Computed values

Cs2MgGe4 (F-43m), temperature: 300, doping: 20 by a relaxation time of 10 fs in r2SCAN with spin-orbit coupling => doping-optimized n-type power factor at room temperature for a 10 fs scattering time 7.6 μW/(cm K²), p-type PF_max (300 K, τ = 10 fs) 32.2 μW/(cm K²)
BiHgO2Br (C2/c), temperature: 300, doping: 18 by a relaxation time of 10 fs in r2SCAN with spin-orbit coupling => doping-optimized n-type power factor at room temperature for a 10 fs scattering time 3.1 μW/(cm K²), p-type PF_max (300 K, τ = 10 fs) 12.1 μW/(cm K²)
SrCaZn₄N₄ (P3̄m1, #164), temperature: 300, doping: 20 by a relaxation time of 10 fs in r2SCAN with spin-orbit coupling => doping-optimized n-type power factor at room temperature for a 10 fs scattering time 1.5 μW/(cm K²), p-type PF_max (300 K, τ = 10 fs) 8.0 μW/(cm K²)